{"formula": "MgHgGa2Al2S6Se2", "sg": "P1", "xc": "revPBE0", "remark": "doubtful: it includes the strain energy of another functional's geometry", "energy of mixing ΔE_mix (reference states: HgGaAlS3Se and MgGaAlS3Se, both in space group P1) [meV/atom]": 0.405}